CsAs4F13 (I-4) by r2SCAN → mass density 3.70 g/cm³, ΔE vs. competing phases -19 meV per atom, atomisation energy per atom 3.71 eV/atom
W3Pt (P6_3/mmc) by r2SCAN → mass density 19.71 g/cm³, ΔE vs. competing phases 220 meV per atom, atomisation energy per atom 7.31 eV/atom, total density of states (TDOS) at E_F 1.15 per eV per atom
Lu2O3 (R-3c) by r2SCAN → mass density 9.72 g/cm³, ΔE vs. competing phases 44 meV per atom, atomisation energy per atom 7.25 eV/atom; vs experiment: Lu2O3 (Ia-3): density 9.41 g/cm³
YSi (Pnma) by r2SCAN → mass density 3.93 g/cm³, ΔE vs. competing phases 117 meV per atom, atomisation energy per atom 5.18 eV/atom, total density of states (TDOS) at E_F 0.28 per eV per atom; vs experiment: YSi (BCr type, Cmcm): density 4.54 g/cm³
cubic Na3Bi by r2SCAN+rVV10 → mass density 4.27 g/cm³, ΔE vs. competing phases 10 meV per atom, atomisation energy per atom 1.97 eV/atom; vs experiment: Na3Bi (hexagonal, P63/mmc): density 3.7 g/cm³ (calculated density)
Sr2NiTiO6 (Fm-3m) by r2SCAN+rVV10 → mass density 5.68 g/cm³, ΔE vs. competing phases 53 meV per atom, atomisation energy per atom 5.80 eV/atom
Na2CuSbSe3 (P213) by r2SCAN+rVV10 → mass density 4.46 g/cm³, atomisation energy per atom 3.16 eV/atom
Lu4PbC2Sb (P6_3/mmc) by r2SCAN+rVV10 → mass density 10.74 g/cm³, ΔE vs. competing phases 19 meV per atom, atomisation energy per atom 5.74 eV/atom, total density of states (TDOS) at E_F 0.23 per eV per atom
hexagonal Ag2O (P-3m1) by r2SCAN+rVV10 → mass density 9.21 g/cm³, ΔE vs. competing phases 77 meV per atom, atomisation energy per atom 3.14 eV/atom, total density of states (TDOS) at E_F 0.47 per eV per atom; vs experiment: Ag2O (Pn-3m): density 7200 kg/m³, cohesive energy 2.92 eV per atom (heats of formation)
MgHfO3 (R3c) by LDA → mass density 7.58 g/cm³
K2CoInH6 (Fm-3m) by r2SCAN → mass density 3.41 g/cm³, ΔE vs. competing phases 83 meV per atom, atomisation energy per atom 2.43 eV/atom
AcAl2Si2 (I4/mmm) by PBEsol → mass density 5.61 g/cm³, total density of states (TDOS) at E_F 0.49 per eV per atom
Pt2BeZn (P4/mmm) by PBE → mass density 14.73 g/cm³, ΔE vs. competing phases -11 meV per atom, atomisation energy per atom 4.64 eV/atom, total density of states (TDOS) at E_F 0.21 per eV per atom
BaPdN (P4_2/mmc) by r2SCAN → mass density 6.79 g/cm³, ΔE vs. competing phases 120 meV per atom, atomisation energy per atom 4.18 eV/atom, total density of states (TDOS) at E_F 0.41 per eV per atom
TaSeS (P-3m1) by r2SCAN+rVV10 → mass density 7.77 g/cm³, atomisation energy per atom 5.75 eV/atom, total density of states (TDOS) at E_F 0.541 per eV per atom
Sr2TiNbO6 (I4/m) by r2SCAN → mass density 5.47 g/cm³, ΔE vs. competing phases -5 meV per atom, atomisation energy per atom 6.47 eV/atom, total density of states (TDOS) at E_F 0.22 per eV per atom
PtCuB (R3m) by r2SCAN+rVV10 → mass density 12.66 g/cm³, ΔE vs. competing phases 206 meV per atom, atomisation energy per atom 5.49 eV/atom, total density of states (TDOS) at E_F 0.19 per eV per atom
rhombohedral BaTiO3 by r2SCAN → mass density 5.94 g/cm³, ΔE vs. competing phases -41 meV per atom, atomisation energy per atom 6.46 eV/atom; vs experiment: BaTiO3 (perovskite, P4mm): density 6.02 g/cm³
In3Sn (Pm-3m) by r2SCAN → mass density 7.24 g/cm³, atomisation energy per atom 2.55 eV/atom, total density of states (TDOS) at E_F 0.48 per eV per atom
CsCaICl2 (I4/mcm) by r2SCAN+rVV10 → mass density 3.51 g/cm³, ΔE vs. competing phases 36 meV per atom, atomisation energy per atom 3.80 eV/atom
Rb4K6Tl5Cl15 (C2/m) by r2SCAN+rVV10 → mass density 4.30 g/cm³, ΔE vs. competing phases 17 meV per atom, atomisation energy per atom 3.26 eV/atom
Ca2O (R-3m) by r2SCAN → mass density 2.49 g/cm³, ΔE vs. competing phases 184 meV per atom, total density of states (TDOS) at E_F 0.16 per eV per atom
YbNiIn4 (Cmcm) by r2SCAN → mass density 8.74 g/cm³, ΔE vs. competing phases 5 meV per atom, atomisation energy per atom 3.11 eV/atom, total density of states (TDOS) at E_F 0.45 per eV per atom
In3I2Cl (Cmcm) by r2SCAN+rVV10 → mass density 5.27 g/cm³, ΔE vs. competing phases 12 meV per atom, atomisation energy per atom 2.70 eV/atom
LaIr3Be2 (P6/mmm) by r2SCAN → mass density 13.49 g/cm³, ΔE vs. competing phases -1 meV per atom, atomisation energy per atom 6.18 eV/atom, total density of states (TDOS) at E_F 0.49 per eV per atom
δ′-Ti2N by PBEsol → mass density 4.93 g/cm³, total density of states (TDOS) at E_F 0.40 per eV per atom; vs experiment: Ti2N (P42/mnm): density 4.91 g/cm³ (X-ray density)
ThIrP (P-6m2) by PBEsol → mass density 13.01 g/cm³, total density of states (TDOS) at E_F 0.55 per eV per atom
orthorhombic KNbO3 by r2SCAN → mass density 4.59 g/cm³, ΔE vs. competing phases -65 meV per atom, atomisation energy per atom 5.94 eV/atom; vs experiment: density 4.62 g/cm³ (distorted perovskite)
TaVO5 (P21/c), no spin by r2SCAN → mass density 5.67 g/cm³, atomisation energy per atom 6.64 eV/atom
half-Heusler ZrIrAs by r2SCAN+rVV10 → mass density 10.45 g/cm³, ΔE vs. competing phases -18 meV per atom, atomisation energy per atom 6.59 eV/atom
DyPt2Ga2 (P4/nmm) by r2SCAN → mass density 12.63 g/cm³, ΔE vs. competing phases 1 meV per atom, total density of states (TDOS) at E_F 0.49 per eV per atom
scheelite-type AgTcO4 by r2SCAN → mass density 5.52 g/cm³, ΔE vs. competing phases -154 meV per atom, atomisation energy per atom 4.64 eV/atom